r2SCAN molecular dynamics predicts that the recoil ejection of Mo from the surface of clean Mo(110) + 1.2 S/nm² (Mo kicked along the outward surface normal with 7.748 eV, bonded by 10 Mo-Mo and 1 Mo-S bonds, 1.66 Å beneath the topmost atom, 0.84 nm² supercell, T = 0 K, single trajectory) has a height of the Mo atom above its initial position at 14.56 fs of 0.56 angstrom, a height of the Mo atom above its initial position at 27.2 fs of 1.01 angstrom, a height of the Mo atom above its initial position at 44.22 fs of 1.54 angstrom, a height of the Mo atom above its initial position at 63.65 fs of 2.07 angstrom, a height of the Mo atom above its initial position at 82.48 fs of 2.51 angstrom and a height of the Mo atom above its initial position at 112.13 fs of 3.06 angstrom.